TcMnSr$_{2}$O$_{6}$ [Fm-3m, no. 225] by r²SCAN => net magnetic moment μ 0.01 μB/atom
Li$_{2}$GeC$_{2}$N$_{4}$ [P-3m1, no. 164] by r2SCAN+rVV10 => net magnetic moment μ 0.00 μB/atom
ordered CrTa$_{0.5}$Nb$_{0.5}$O$_{4}$ [P2, no. 3] by r²SCAN => net magnetic moment μ 0.00 μB/atom
Fe$_{8}$Nb$_{4}$Ca [P6/mmm, no. 191] by r²SCAN => net magnetic moment μ 0.00 μB/atom
MoNTe [P4/nmm, no. 129] by r2SCAN+rVV10 => net magnetic moment μ 0.00 μB/atom
tantalum manganese cobalt arsenide TaMnCo2As2 [I-42d, No. 122] by PBE => net magnetic moment μ 0.67 μB/atom
Sn$_{4}$PdBa$_{5}$ [P-1, no. 2] by r²SCAN => net magnetic moment μ 0.03 μB/atom
CrAg$_{2}$F$_{6}$ [P1, no. 1] by r2SCAN+U => net magnetic moment μ 0.22 μB/atom
UPtAs [P-3m1] by r²SCAN => net magnetic moment μ 0.00 μB/atom
Li2Mn9O16 [P-4] by r2SCAN+U => net magnetic moment μ 0.63 μB/atom
ordered UAs$_{0.5}$P$_{0.5}$ [R-3m, no. 166] by PBE => net magnetic moment μ 0.00 μB/atom
Mo$_{2}$WTa [Fm-3m, no. 225] by PBE => net magnetic moment μ 0.00 μB/atom
Sn$_{3}$Sc$_{4}$S$_{12}$ [P2/m, no. 10] by r²SCAN => net magnetic moment μ 0.00 μB/atom
ScMnCaO$_{4}$ [C2, no. 5] by r2SCAN+U+rVV10 => net magnetic moment μ 0.00 μB/atom
orthorhombic bismuth sulfide by r2SCAN+rVV10 => net magnetic moment μ 0.00 μB/atom
Mg$_{8}$Tm [C2/m, no. 12] by r²SCAN (remark: 4f moments left out) => net magnetic moment μ 0.00 μB/atom